Calculations on the elementary step CH₂CHO* + * → CHCHO* + H* on W(110) with harmonic transition-state theory on optB88-vdW//rev-vdW-DF2 (remark: the same calculation in rev-vdW-DF2 missed its lab check on barriers) yield a decadic logarithm of the forward rate coefficient in s⁻¹ at 200 °C of 9.2, a decadic logarithm of the forward rate coefficient in s⁻¹ at 300 °C of 9.9, a decadic logarithm of the forward rate coefficient in s⁻¹ at 400 °C of 10.4 and a log10 of the reverse rate coefficient in s⁻¹ per surface site at 300 °C, for unit coverages of the reacting species of 4.8.

With r2SCAN+rVV10, we obtain for Hf₀.₅Zr₀.₅O₂ in the monoclinic P21/c structure, cation sublattice 12.5% occupied by Nb and 3.12% vacant to compensate the dopant charge (zero stress, one Zr₁₄Hf₁₃Nb₄O₆₄ special quasirandom structure (SQS)) an average effective coordination number of Nb of 5.6, an average bond length of Nb of 2.001 angstrom, an average effective coordination number of Hf of 6.8, an average bond length of Hf of 2.124 angstrom, an average effective coordination number of Zr of 6.7 and an average bond length of Zr of 2.136 angstrom.

With r2SCAN+rVV10, we obtain for a 5-atom ruthenium cluster supported on monolayer SnS₂ in the 1T phase (lowest-energy structure found, unreacted with the surface) (remark: this method missed its lab check; a much lower form may have been missed; rests on an intact structure that is metastable against reacting with the surface) a −E_form per atom of the adsorbed cluster, relative to isolated adatoms (positive = stable) of -0.12 eV, a reaction energy for cluster(N) → cluster(N−1) + isolated adatom, all adsorbed of -1.81 eV, a ΔE per atom relative to bulk metal of 1.99 eV, a cluster binding energy per atom with respect to atoms in vacuum (> 0 if bound) of 4.68 eV and a fragmentation energy into adsorbed clusters of 3 and 2 atoms of 3.21 eV.

Calculations on an O atom (bonded to 3 In and 1 Ga at 1.90 to 2.37 Å) in amorphous InGaZnO₄ (melt-quench model no. 3, without defects) with HSE06 on r2SCAN geometries (remark: such values missed their lab check; a learned potential made the glass; the sign means little, as η is near 1) yield a ¹⁷O NMR quadrupolar coupling parameter C_Q of 2.72 MHz.

With rev-vdW-DF2//r2SCAN+rVV10, we obtain for the etch step CH3Cl(g) → CH3 (on 2 Cu) + Cl (on 4 Cu) (CH3Cl breaking its C-Cl bond) on pristine Cu(100) surface (1.01 nm² slab cell) (remark: not checked against measurements) a forward activation barrier starting from the adsorbed reactant of 0.65 eV, a transition state energy with respect to the separated reactants of 0.29 eV, an E_a,rev of 1.66 eV and a max_(i<j) (E_j − E_i) along the reaction path of 0.65 eV.

With r2SCAN+rVV10, we obtain for SiCl₄ on the clean rutile GeO₂(110) surface (molecular adsorption, coverage 0.93 nm⁻²) (remark: at best metastable, as a reacted form is lower in r2SCAN+rVV10) a slab deformation energy of 0.03 eV, an adsorbate strain energy (distortion/interaction analysis) of 0.02 eV, a ΔE_int of the deformed adsorbate and slab of -0.77 eV, a nonlocal correlation contribution to the adsorption energy (dispersion) of -0.43 eV, a zero-point energy change upon adsorption (ΔZPE) of 0.02 eV and a highest adsorbate harmonic frequency of 637 cm⁻¹.

Calculations on a surface Pt atom (bonded to 9 Pt, and to C of the adsorbate; 0.2 Å above the adsorbate-free surface's top heavy atom; one of 2 alike) beside the adsorbed product of the step Ru(dmbd)(CO)3 → Ru(dmbd)(CO)2* + CO* (dmbd = 2,3-dimethylbutadiene) on bare Pt(111) surface (0.94 nm⁻² coverage) with r2SCAN on r2SCAN+rVV10 geometries (remark: the program warned about the relaxation's electronic state; the product may have lower forms) yield a ground-state q_Bader(Pt) of 0.02 e, a final-state Bader charge of Pt, including the core-hole charge of 0.07 e and a spread of initial-state Pt 4f7/2 binding-energy shifts over like sites (maximum minus minimum) of 0.13 eV.

Calculations on an O atom (bonded to 1 In, 2 Ga and 1 Zn at 1.88 to 2.41 Å) in amorphous phase of In-Ga-Zn-O with 1:4:1 cation stoichiometry (melt-quench model no. 1, without defects) with HSE06 on r2SCAN geometries (remark: such values missed their lab check; a learned potential made the glass) yield a ¹⁷O NMR quadrupolar coupling parameter C_Q of -3.67 MHz.

With RPBE, we obtain for Mg impurity at the Sigma 11 (113) symmetric tilt boundary about [1-10] in fcc Ir (area per solute atom of 0.86 nm²) (remark: the same calculation in r2SCAN missed its lab check) a ΔE_seg for the most stable segregation site, bulk Ir substitutional reference (negative = attractive) of -0.24 eV.

Calculations on RuCpEt(CO)2 adsorbed on Mo(110), with half a layer of O in threefold hollows (2×1) (molecular adsorption, coverage 0.89 nm⁻²) with r2SCAN+rVV10 yield a net charge of the adsorbed species by Bader partitioning of -1.05 e and a work function shift upon adsorption of -1.03 eV.

With rev-vdW-DF2, we obtain for an adlayer of OH on Si-terminated Mo3Si(110) (1.35 nm² cell) (remark: not checked against measurements; lies above a mixture of thinner and denser layers in rev-vdW-DF2) a mean energy of formation per adsorbate from H₂O(g) and H₂(g) at 3.0 per nm² of -0.85 eV and a mean energy of formation per adsorbate from H₂O(g) and H₂(g) at 5.9 per nm² of -0.84 eV.

Calculations on the reaction Ru(cymene)(chd) → C16H21Ru* + H* (by C-H scission; Ru(cymene)(chd) = (1,3-cyclohexadiene)(p-cymene)ruthenium) at a full inhibitor layer of acetylacetone (enol) (bound by Hacac → C5H7O2* + ½ H2; 2.5 per nm²), less one molecule per cell, on pristine Ru(0001) (10 Pa gas pressure, 1.57 nm² cell) with transition-state theory on optB88-vdW//r2SCAN+rVV10 (remark: not checked against measurements; the top may be a constrained point on the way into the layer; with estimated vibrations) yield an Arrhenius activation energy for reaction from the adsorbed state (250 °C) of 0.85 eV, a log10 of the forward rate constant from the adsorbed state (s⁻¹) at 250 °C of 4.1 and a log10 of the reaction probability at 250 °C of -4.5.

Calculations on the second intermediate in the aqueous cleavage of the Al-N bond of Al(OH)2(H2O)-NHAl(OH)2(H2O) (a cluster model of AlN) by HF2⁻ with NH4⁺ (3 further explicit waters, etchant at 1 mol/L, its parts already together, a path on which the metal first binds the new group; at this point: with the bond whole and a new group other than water on the metal) with ωB97M-V/SMD//B3LYP-D4 yield a Wiberg bond order between the central Al and the leaving N of 0.38, an intrinsic atomic orbital (IAO) charge on the Al center of 1.46 e and a q_IAO(leaving N) of -1.04 e.

With r2SCAN with HSE06 band edges + a polaron self-interaction correction, we obtain for a La-on-Zr substitution (LaZr) in HfZrO₄ in P2₁ (chemically ordered alloy) (remark: less sure for a partly filled d or f shell; the host's gap may be too narrow; this method missed its lab check) a (0/−) acceptor level above the valence band of 0.89 eV and a (0/−) acceptor level below the conduction band of 4.82 eV.

Calculations on Cu at the Ir(111)/β-Si₃N₄(0001) coincidence interface (A = 1.60 nm² per solute, coincidence lattice of 25:3 surface meshes, azimuthal rotation 30°, Si₃N₄ strained by 3.2% and 3.2%) with RPBE (remark: the same calculation in r2SCAN missed its lab check; an idealized interface, with no sites tried inside the Si3N4) yield a Rice-Wang ΔW_sep per solute, solute retained on the cleaved Ir surface (< 0 embrittling) of 0.53 eV.

With r2SCAN meta-GGA, we obtain for an O atom (bonded to 3 In and 1 Ga; to 2 In and 1 Ga without the defect; 3.55 Å from the defect) at interstitial H (charge +1; as a hydroxyl; nearest metals In at 2.5 Å, In at 2.7 Å, In at 2.7 Å, In at 2.9 Å and In at 3.2 Å) in In-Ga-O in the amorphous phase (In:Ga at. ratio 3:1) (remark: not checked against measurements; a learned potential made the glass; without the cell's charged background, about 0.2 eV higher per unit of positive charge; with the core hole its sign may differ) an initial-state O 1s core-level shift (CLS) from the mean O binding energy in the defect-free film of 0.75 eV and an O 1s binding energy shift without final-state effects, relative to the same atom in the absence of the defect of 0.47 eV.